Calculated properties

| formula | system | method | shortest O–Rh bond length to the surface [angstrom] | longest O–Rh bond length to the surface [angstrom] | z − z(top heavy atom of the adsorbate-free surface) [angstrom] |
|---|---|---|---|---|---|
| pristine rhodium (111) substrate | O atom (bonded to 3 Rh of the surface) of adsorbed atomic O, adsorbate coverage of 1.01 per nm² | r²SCAN+rVV10 | 1.97 | 1.98 | 1.3 |